Calculated properties

| formula | case | theory | remark | result |
|---|---|---|---|---|
| HI adsorbed on Si-terminated MnP-type RhSi(011) (axes b < a < c) | - | RPBE//rev-vdW-DF2 | the same calculation in rev-vdW-DF2 missed its lab check; some starts fell apart, so it may be short-lived | adsorption energy (negative if bound) 0.07 eV |
| Al(Me-amd)(C2H5)2 adsorbed on Al-terminated RuAl(100) | Me-amd: N,N'-dimethylacetamidinate | RPBE//rev-vdW-DF2 | the same calculation in rev-vdW-DF2 missed its lab check | adsorption energy (negative if bound) 0.06 eV; formation energy (against Al(s), CH4(g), NH3(g) and H2(g)) 7.62 eV |
| HexSH adsorbed on bare W(110) | adsorbed as the whole molecule, 0.88 per square nanometre | rev-vdW-DF2 | the same calculation in r2SCAN+rVV10 missed its lab check; at best metastable, as a reacted form is lower in r2SCAN+rVV10 | adsorption energy (negative if bound) -2.04 eV |
| HN(CH3)2 adsorbate on Ir(111) | - | RPBE//rev-vdW-DF2 | the same calculation in rev-vdW-DF2 missed its lab check | adsorption energy (negative if bound) -0.54 eV; formation energy (against CH4(g), NH3(g) and H2(g)) 1.65 eV |
| MoO2Cl2 on the fluorinated rutile SnO2(110) surface carrying 4.7 terminal and 4.7 bridging F atoms per nm² | adsorbed as the whole molecule, 0.78 per square nanometre | rev-vdW-DF2//r2SCAN+rVV10 | not checked against measurements; depends on the slab's thickness; at best metastable, as a reacted form is lower in r2SCAN+rVV10 | adsorption energy (negative if bound) -0.39 eV |
| CF2 adsorbed on chlorinated rutile TiO2(110), with 2.6 terminal Cl and 2.6 bridging Cl per nm² | coverage 0.87 per nm², intact | RPBE-D3//r2SCAN+rVV10 | not checked against measurements; the gap nearly closes, so it's sensitive to the cell and method; depends on the slab's thickness; a bond of the surface opens | adsorption energy (negative if bound) -1.21 eV |
| GeCl4 adsorbed on Ru(0001), with a full layer of H in fcc hollows | coverage 0.99 per nm², intact | r2SCAN+rVV10 | not checked against measurements | adsorption energy (negative if bound) -0.46 eV |
| CH3CCH adsorbed on Al/Sc-terminated Al3Sc(111) | - | RPBE//rev-vdW-DF2 | the same calculation in rev-vdW-DF2 missed its lab check | adsorption energy (negative if bound) -1.42 eV; formation energy (against CH4(g) and H2(g)) 3.54 eV |
| aluminum amidinate Al(iPr-amd)(CH3)2 on the CoAl (110) surface terminated by aluminum and cobalt | iPr-amd: N,N'-diisopropylacetamidinate | r2SCAN+rVV10//rev-vdW-DF2 | the same calculation in rev-vdW-DF2 missed its lab check; the slab's lower magnetic state isn't used | adsorption energy (negative if bound) -1.60 eV; formation energy (against Al(s), CH4(g), NH3(g) and H2(g)) 6.05 eV |
| NF3/graphene (freestanding) | adsorbed as the whole molecule, 0.77 per square nanometre | r2SCAN+rVV10 | not checked against measurements | adsorption energy (negative if bound) -0.21 eV |
| SiMe3F adsorbed on Si(100)-(2×1), with one OH and one H on each dimer, and every OH on the same side of the row | coverage 0.85 per nm², intact | ωB97M-V//r2SCAN+rVV10 | not checked against measurements | adsorption energy (negative if bound) -0.47 eV |
| Si-terminated hexagonal MoSi2(10-11) with adsorbed SiBr4 | - | RPBE//rev-vdW-DF2 | the same calculation in rev-vdW-DF2 missed its lab check | adsorption energy (negative if bound) 0.27 eV; formation energy (against HBr(g), SiH4(g) and H2(g)) -2.36 eV |
| Si(nPr)Cl3 adsorbed on amorphous SiO2 with 4.1 Si-CH3 per nm² | coverage 0.69 per nm², intact | r2SCAN+rVV10 | not checked against measurements; one small patch, and a learned potential made the glass | adsorption energy (negative if bound) -0.57 eV |
| Co(tmeda)Cl2 adsorbed on Co/Si-terminated CoSi(100) | tmeda: tetramethylethylenediamine | RPBE//rev-vdW-DF2 | the same calculation in rev-vdW-DF2 missed its lab check | adsorption energy (negative if bound) -1.14 eV; formation energy (against Co(s), CH4(g), NH3(g), HCl(g) and H2(g)) 5.52 eV |
| pyridine adsorbed on amorphous InGaZnO4 with 6.9 OH per nm² | adsorbed as the whole molecule, 0.86 per square nanometre | rev-vdW-DF2//r2SCAN+rVV10 | not checked against measurements; one small patch, and a learned potential made the glass; the surface is metastable, as it has a lower form; a bond of the surface opens | adsorption energy (negative if bound) -1.01 eV |
| Ti(CH3)2Cp2 adsorbed on Al-terminated Al3Ti(110) | - | rev-vdW-DF2 | this method missed its lab check; some starts fell apart, so it may be short-lived | adsorption energy (negative if bound) -0.65 eV; formation energy (against Ti(s), CH4(g) and H2(g)) 10.80 eV |
| Si2Cl6 adsorbed on bare InP(110) | coverage 0.68 per nm², intact | ωB97M-V//r2SCAN+rVV10 | the same calculation in r2SCAN+rVV10 missed its lab check; at best metastable, as a reacted form is lower in r2SCAN+rVV10 | adsorption energy (negative if bound) -1.30 eV |
| SiH3(NiPr2) adsorbed on bare Rh(111) | coverage 1.01 per nm², intact | r2SCAN+rVV10 | this method missed its lab check; at best metastable, as a reacted form is lower in r2SCAN+rVV10 | adsorption energy (negative if bound) -1.05 eV |
| AlCl3 on clean In0.5Ga0.5As(110) | adsorbed as the whole molecule, 0.69 per square nanometre | ωB97M-V//r2SCAN+rVV10 | the same calculation in r2SCAN+rVV10 missed its lab check; the alloy is an ordered stand-in; counts from the monomer, though the vapour can be largely dimers | adsorption energy (negative if bound) -2.23 eV |
| MoOI2 adsorbed on the Mo(110) surface precovered with 10.7 × 10^14 O atoms/cm² | 1.12 nm² surface supercell | rev-vdW-DF2 | this method missed its lab check on clean surfaces; the layer rearranges into a higher form than its reference, and a lower one may exist; an adsorbed state may be short-lived; the layer has a lower arrangement that the search missed | adsorption energy (negative if bound) -3.92 eV; change in adsorption energy from the clean surface (positive if weaker) 2.32 eV |
| NEt3 adsorbed on bare Cu2O(111) | adsorbed as the whole molecule, 0.81 per square nanometre | ωB97M-V//r2SCAN+rVV10 | - | adsorption energy (negative if bound) -1.93 eV |
| trisilylamine adsorbed on a free monolayer of MoS2, with one top S in 16 missing | adsorbed as the whole molecule, 0.72 per square nanometre | ωB97M-V//r2SCAN+rVV10 | not checked against measurements | adsorption energy (negative if bound) -0.65 eV |
| atomic chlorine on hydrogen-terminated germanium (111) with one hydrogen per top-layer germanium atom | 0.80 adsorbates per nm² | r2SCAN+rVV10 | not checked against measurements; at best metastable, as a reacted form is lower in r2SCAN+rVV10; a bond of the surface opens | adsorption energy (negative if bound) -1.43 eV; adsorption energy (against half a free Cl2 molecule) -0.12 eV |
| atomic Cl adsorbed on fluorinated MgO(111), with 13.1 bridging F per nm² | 1.09 adsorbates per nm² | HSE06-D3//r2SCAN+rVV10 | not checked against measurements | adsorption energy (negative if bound) -0.17 eV; adsorption energy (against half a free Cl2 molecule) 1.14 eV |